Within LC-ωPBE-D3(BJ)/SMD//B3LYP-D4, the reaction in which HF₂⁻, accompanied by NH₄⁺, splits the Si–N bond of the silicon nitride model fragment Si(NHSiH₃)₂F-NHSiH₃ in an aqueous medium (3 further explicit waters, etchant at 1 mol/L, its parts already together, associative path) (remark: this method missed its lab check; ωB97M-V's Si-N barriers are far below those from measured etch rates) is found to have an effective activation Gibbs energy at 25 °C (maximum rise above the lowest preceding minimum, reactants included) of 52.6 kJ/mol and a log10 of the Eyring rate constant per bond (s⁻¹) at 25 °C and 1 M preassociated etchant of 3.6.
The reaction P-O + H2 → P-H + H-O of one molecule with one P-O bond in phosphosilicate glass (PSG) with P:Si = 1:8 (Si₃₂P₄O₇₄ model) (at one 1.58 Å bond picked for a low product, with the attacked P bonded to 4 O, and the leaving O to 1 P and 1 Si at an angle of 147° to the bond, in the product) was studied in r²SCAN+rVV10 (remark: the glass is a bond-switching model), where its Bader effective charge of the P being attacked equals 3.49 e, its QTAIM charge of the leaving O atom equals -1.46 e, its Bader charge of the molecule's attacking hydrogen equals -0.49 e and its QTAIM charge of the transferred H atom equals 0.66 e.
The band of the torsion of OH bonded to Zn (4 modes per cell) on hydroxylated wurtzite ZnO(10-10), with 3.0 terminal OH, 3.0 bridging OH and 3.0 H2O per nm² (1.3 nm² cell) was studied in DFT (PBEsol) (remark: not checked against measurements), where its per-cell infrared absorption intensity for light polarized normal to the surface equals 0.4 km/mol.
the H⁻ + CS⁺ ion-pair channel of gas-phase HCS under electron impact was studied in r²SCAN-D4//ωB97X-D3(BJ) (remark: not checked against measurements), where its thermodynamic threshold energy at 0 K equals 12.90 eV.
The reaction [C2H3O2]* + Mo(C6H6)2 → [C2H3O2]Mo(C6H6)* + C6H6 at a full inhibitor layer of acetic acid (bound by AcOH + OH* → C2H3O2* + H2O; 3.4 per nm²) on amorphous SiO₂ surface with an OH density of 4.1 nm⁻² (1.45 nm² cell, gas at 10 Pa) was studied in transition-state theory on HSE06-D3(BJ)//r²SCAN+rVV10 (remark: not checked against measurements; a structure isn't fully relaxed; from a constrained structure, not a true saddle; one patch of a glass that a learned potential made; the slab has a lower form; with estimated vibrations), where its log10 of the reactive sticking coefficient at 250 °C equals -19.2.
The Li-Si pair (Li_Ga–Si_Ga) in GaN (charge -1, Cs symmetry, local vibrational mode: the 4th highest of 5 found about its light atoms, in a phonon gap) was studied in r2SCAN meta-GGA (remark: its lab check passed, but had no case like this; further local modes may be missing), where its change in harmonic wavenumber when the defect's silicon-28 atom is replaced by silicon-30 equals -5.5 1/cm.
a polar o-phase (Pca21) ZrO₂ (111) film with 5 layers of metal ions and vacuum on both sides (polar axis c, with 1 × (3 O replaced by 2 N) on each face per 46 Å² cell) was studied in r²SCAN+rVV10 (remark: not checked against measurements; it may have no barrier to the lower form; only metastable), where its cation layer 1–2 spacing (numbering from the +P face) equals 2.939 Å, its cation layer 2–3 spacing (numbering from the +P face) equals 3.030 Å, its cation layer 3–4 spacing (numbering from the +P face) equals 3.031 Å and its cation layer 4–5 spacing (numbering from the +P face) equals 2.893 Å.
Within r2SCAN meta-GGA, an O atom (bonded to 1 Ga and 2 Zn; 1.67 Å from the defect) at interstitial H (charge -1; as a hydroxyl; nearest metals Zn at 2.4 Å, Ga at 2.5 Å, Ga at 2.7 Å, Zn at 2.9 Å and Zn at 2.9 Å) in amorphous-phase InGaZnO₄ (remark: not checked against measurements; a learned potential made the glass; it may ionize in a larger cell; metals trap two of the electrons, and in HSE06 such forms are almost never as stable as charge +1; without the cell's charged background, about 0.2 eV higher per unit of positive charge; with the core hole its sign may differ) is found to have an initial-state contribution to the O 1s binding energy shift from the average over O atoms in the defect-free film of 0.37 eV and an O 1s binding energy shift in the initial-state approximation, relative to the same atom without the defect of 0.42 eV.